First-principles data

Q: What does r2SCAN give for C on O's site next to F on O's site in α-quartz SiO2 (P3221) (net spin 0 μB at charge +1 and 1 μB at charge 0) (remark: such energies were too low in their lab check)?
A: The vertical emission energy if radiative (electron capture at charge +1) is 4.82 eV and the vertical photoionization energy (hole release from charge +1) is 1.78 eV.

Task: estimate the r2SCAN result for substitutional Zn on the Zr site in monoclinic zirconia (net spin 1 μB at charge -1 and 0 μB at charge -2) (remark: one charge is never the lowest (negative U); such energies were too low in their lab check).
Answer: vertical emission energy if radiative (electron capture at charge -1) 2.64 eV

Q: What does r2SCAN give for interstitial O in polar orthorhombic hafnium oxide (Pca21) (net spin 0 μB at charge +2 and 1 μB at charge +1, in a metastable form at charge +1) (remark: a lower electronic state was found; one charge is never the lowest (negative U); such energies were too low in their lab check)?
A: The vertical emission energy if radiative (electron capture at charge +2) is 0.83 eV and the vertical photoionization energy (hole release from charge +2) is 4.11 eV.

Task: estimate the r2SCAN result for substitutional Sr on the Hf site in ordered Hf0.5Zr0.5O2 (Pc) (net spin 1 μB at charge -1 and 0 μB at charge -2) (remark: one charge is never the lowest (negative U); such energies were too low in their lab check).
Answer: vertical emission energy if radiative (electron capture at charge -1) 2.70 eV

Task: estimate the DD-r2SCAN result for an O-vacancy complex in cubic diamond (carbon) (net spin 0 μB at charge +2 and 1 μB at charge +1) (remark: may be a broken-symmetry spin state; such values missed their lab check).
Answer: vertical emission energy if radiative (electron capture at charge +2) 5.27 eV, vertical photoionization energy (electron release from charge +1) 5.52 eV, vertical emission energy if radiative (hole capture at charge +1) 0.07 eV and vertical photoionization energy (hole release from charge +2) 0.32 eV

Q: What does HISS give for substitutional B on the Al site complexed with a N vacancy defect in w-aluminum nitride (net spin 1 μB at charge +2 and 0 μB at charge +1) (remark: such values missed their lab check)?
A: The vertical emission energy if radiative (electron capture at charge +2) is 3.34 eV, the vertical photoionization energy (electron release from charge +1) is 5.85 eV, the vertical emission energy if radiative (hole capture at charge +1) is 0.77 eV and the vertical photoionization energy (hole release from charge +2) is 3.28 eV.

Q: What does DD-r2SCAN give for substitutional P on the C site complexed with a C vacancy defect in 4H-silicon carbide (on the hexagonal site of C and the quasi-cubic site of C, net spin 1 μB at charge +2 and 0 μB at charge +1, in a metastable form at charge +2) (remark: such values missed their lab check)?
A: The vertical emission energy if radiative (electron capture at charge +2) is 1.71 eV, the vertical photoionization energy (electron release from charge +1) is 2.95 eV, the vertical emission energy if radiative (hole capture at charge +1) is 0.55 eV and the vertical photoionization energy (hole release from charge +2) is 1.79 eV.

Task: estimate the DD-r2SCAN result for an Au substitutional complexed with the Na interstitial in diamond cubic silicon (net spin 0 μB at charge 0 and 1 μB at charge -1, in a metastable form at charge 0) (remark: the spin is unsure; a lower electronic state was found; such values missed their lab check).
Answer: vertical emission energy if radiative (electron capture at charge 0) 0.34 eV, vertical photoionization energy (electron release from charge -1) 0.65 eV, vertical emission energy if radiative (hole capture at charge -1) 0.50 eV and vertical photoionization energy (hole release from charge 0) 0.80 eV

Task: estimate the HSE06 result for substitutional vanadium on the Ga site in monoclinic gallium oxide (on the Ga site with 4 O neighbours at a mean 1.84 Å, net spin 0 μB at charge +2 and 1 μB at charge +1, in a metastable form at charge +1) (remark: such energies were too low in their lab check).
Answer: vertical emission energy if radiative (electron capture at charge +2) 0.95 eV and vertical photoionization energy (electron release from charge +1) 3.56 eV